Calculated properties

formula & space group & system & functional & remark & result \\
\hline
Zr(HF)(HNO3)15(XeF2)12(NO3)Xe3F7 & #8 & - & r2SCAN+D4 & the magnetic order is undecided & largest atomic moment 0.36 μB; magnetisation 0.02 T \\
Sc8CoCu2 & #12 & - & r²SCAN & - & bulk modulus 71 GPa \\
Ca2Ga3Ge & #156 & - & r2SCAN+rVV10 & - & energy of formation -0.6 eV/atom \\
ZnNiGeO4 & #91 & - & r2SCAN+U (on a learned potential's structures, which DFT didn't relax again where its forces were small, with any size correction from that potential's own relaxations) & - & migration barrier for O by vacancies in all three directions 1.58 eV \\
Ca7MnRu16O48 & #162 & - & r²SCAN & - & energy of formation -1.6 eV/atom \\
In2SnSe4 & #62 & - & HSE & - & calculated band gap 1.1 eV \\
Rb8Na16NbSb7Se32 & #121 & (100)-oriented surface & r²SCAN & - & surface energy 0.3 J/m2 \\
cristobalite-like GeSe2 & #122 & C at an interstitial site & r2SCAN+rVV10, against HSE06's band edges & - & defect's donor level, below the conduction-band bottom 1.95 eV; defect's acceptor level, above the valence-band top 1.83 eV; defect's deepest level, from the nearer band edge 0.54 eV \\
Sc3Rh2In3 & P-62m & - & r2SCAN+rVV10 & - & bulk modulus 104 GPa \\
Al2GeTe & #122 & Sb-on-Te substitution & a hydrogen-like model (on r2SCAN+rVV10's band mass) & a hydrogen-like estimate & defect's acceptor level, above the valence-band top 0.04 eV; defect's deepest level, from the nearer band edge 0.04 eV \\
CoAl5 & #140 & He at an interstitial site & r²SCAN & - & binding energy of one added He atom -2.21 eV; volume that one added He atom takes up 7.3 Å³; change of the cell's net moment with one He atom added 0.00 μB \\
Ca2V2O7 & #2 & - & r²SCAN & - & density 3.38 g/cm³; energy above competing phases -46 meV/atom; cohesive energy 6.05 eV/atom \\
SrZr5O11 & #14 & - & r²SCAN & - & shear modulus 46 GPa; Young's modulus 119 GPa \\
Bi(N3)3 & #2 & - & r²SCAN & - & net moment 0.0 μB/atom \\
RaSrTa4N8 & #162 & - & HSE & - & calculated band gap 3.6 eV \\
Zr3Si2 & #127 & (211)-oriented surface & r2SCAN+rVV10 & - & surface energy 2.2 J/m2 \\
Ba6Ga7O16 & #220 & (100)-oriented surface & r²SCAN & - & adsorption energy of whole CH4 in r2SCAN -0.22 eV \\
MnP-type PtGe & #62 & (011)-oriented surface, sites: 1 & RPA, on RPBE's structures & - & adsorption energy of CO in the RPA -0.35 eV \\
YMgHg2 & #225 & - & r²SCAN & - & net moment 0.0 μB/atom \\
Sc3MgAu4 & #166 & - & r²SCAN & - & density 10.39 g/cm³; energy above competing phases -4 meV/atom; cohesive energy 4.24 eV/atom; states at Fermi level 0.48 per eV per atom \\
Rb3Mo2Cl9 & #194 & - & r2SCAN+U+rVV10 & - & net moment 0.0 μB/atom \\
MnFeSi2 & P21 & - & r²SCAN & - & density 6.11 g/cm³; energy above competing phases 37 meV/atom; cohesive energy 4.60 eV/atom; states at Fermi level 0.50 per eV per atom \\
Cs3AcF6 & #14 & (11-3)-oriented surface & r²SCAN & - & surface energy 0.2 J/m2 \\
MgCrN2 & R-3m & - & r2SCAN+rVV10 & - & calculated band gap 0.0 eV \\
Y3Ni & #62 & (010)-oriented surface & r²SCAN & - & adsorption energy of O by r2SCAN -3.719 eV \\
Tm2Rh3Al9 & #63 & - & r²SCAN & - & energy of formation -0.9 eV/atom \\
Ti3CoN & #63 & (001)-oriented surface & r²SCAN & - & surface energy 2.5 J/m2 \\
FeB2 & #62 & - & r²SCAN & - & density 6.07 g/cm³; energy above competing phases 40 meV/atom; cohesive energy 5.80 eV/atom \\
Sr23Hf4SnO32 & #65 & - & r²SCAN & - & volume 17 Å³/atom \\
tetragonal CrB & - & - & GGA-PBEsol & - & shear modulus 245 GPa; Young's modulus 586 GPa \\
Sr3GaGe3 & Imm2 & - & r²SCAN & - & bulk modulus 45 GPa \\
Rb2NaYCl6 & #225 & - & DD-r2SCANH with spin-orbit coupling & - & calculated band gap 8.5 eV \\